DFT results

PBEsol predicts that orthorhombic SiO₂ in Ama2 (ε_biax = +2% in the (100) plane) has a static dielectric constant ε_0 of 3.8. In the lab, unstrained SiO2 (amorphous, quartz glass) shows a static permittivity of 3.8. PET-OMAD-S (machine-learned potential) predicts that rhombohedral Zn₃Pb₂S₄Se in R3m has a formation energy per atom of -0.54 eV atom⁻¹.